First-principles data

Crystal	Symmetry	Method	Volume [Å³/atom]
Hg2Ge2P3Bi	C2	HSEsol	24.2